Compound; Symmetry; System; Theory; Remark; Result; measured
ZnGa2SnN4; I-4; -; r2SCAN; -; formation energy -0.4 eV per atom; -
Ca2NiAlO5; No. 46; -; r2SCAN; -; magnetic moment 0.1 μB per atom; -
Cd2ZnBeTe4; No. 82; -; PBEsol; -; bulk modulus 48 GPa; -
Lu2Y5N6F2; No. 166; -; r2SCAN+rVV10; -; "shear modulus 102 GPa; Young's modulus 248 GPa"; -
NiV2O6 (nickel metavanadate); No. 12; -; r2SCAN+U; the magnetic order is undecided; "largest atomic moment 1.69 μB; magnetisation 0.00 T; lead of parallel spins over the best other order 0.0 meV per magnetic atom"; -
BiS (bismuth monosulfide); No. 164; neutral missing Bi atom, Bi-rich conditions; r2SCAN+rVV10; -; formation energy 0.7 eV; -
Pt17Ge9; No. 38; (120)-oriented surface; r2SCAN; -; surface energy 1.3 J/m²; -
BaAu5; No. 191; -; r2SCAN with the RPA's correction; -; mean energy of a set of vacancies with the RPA's correction 0.79 eV; -
cubic silver molybdate; -; -; r2SCAN+U; -; "shear modulus 11 GPa; Young's modulus 32 GPa"; -
Li2O (lithium oxide); No. 62; -; r2SCAN; -; formation energy -1.9 eV per atom; Li2O (fluorite type, Fm-3m): formation enthalpy -142.4 kcal/mol (298 K)
Ir5Al8; No. 221; -; r2SCAN; -; formation energy -0.9 eV per atom; -
UO2(SO4); P-1; -; r2SCAN+rVV10; -; bulk modulus 29 GPa; -
Ag8CuMg15Ga7SnS32; No. 1; -; r2SCANh; -; magnetic moment 0.0 μB per atom; -
CsGdO2; No. 194; -; r2SCAN+rVV10; -; bulk modulus 86 GPa; -
ordered SrZr0.5Ti0.5N2; No. 99; -; the study of doping limits (r2SCAN, against HSE06's band edges); -; "p-type doping limit above the valence-band top 0.32 eV; n-type doping limit below the conduction-band bottom -0.96 eV"; -
Mg7Ga8SnSe12S8; No. 156; -; HSE06+D3; -; calculated band gap 0.2 eV; -
Ba3Sc4O9; No. 148; -; HSE06; -; "calculated least direct gap 5.38 eV; density 5.33 g/cm³; energy above competing phases -11 meV/atom"; -
BaZn2N2; No. 164; -; HSE06; -; calculated band gap 1.8 eV; -
BaAg2SiS4; I-42m; -; r2SCAN; -; calculated band gap 1.4 eV; band gap 2.2 eV (tetragonal)
KAs3O5; No. 12; -; r2SCAN; -; formation energy -1.4 eV per atom; -
Sc2GeS; R-3m; (10-14) surface; r2SCAN; -; surface energy 0.8 J/m²; -
Sr16AcBi7Sc7PaO48; No. 2; -; r2SCAN; -; "Debye mean of the sound speeds 3.68 km/s; highest sound speed in any direction 6.05 km/s; lowest sound speed in any direction 3.06 km/s; acoustic impedance of a polycrystal 38.2 MRayl; least lattice thermal conductivity at 300 K by Cahill's model 1.03 W/(m K)"; -
Ag4Zn7Al4GeTe16; No. 81; -; HSEsol; -; calculated band gap 0.9 eV; -
Bi2Ge2S5; No. 62; -; r2SCAN; -; "density 5.48 g/cm³; energy above competing phases 64 meV/atom; cohesive energy 3.32 eV/atom"; -